Task: estimate the LDA result for perovskite BaTiO<sub>3</sub> with 2 Y substituting for Ba and 1 Ba vacancy per 8 formula units (lowest arrangement found, stress-free, space group P4mm, pseudocubic axes a ≤ b ≤ c, single domain at 0 K and fixed strain) (remark: the same calculation in r2SCAN+rVV10 missed its lab check; functionals give different forms of the perovskite cell; the cell is polar, so this may be a frozen ferroelectric's response).
Answer: average static dielectric constant 43.9, static dielectric constant along a 56.4, b-axis static dielectric constant 56.4 and static dielectric tensor component ε<sub>cc</sub> 19.0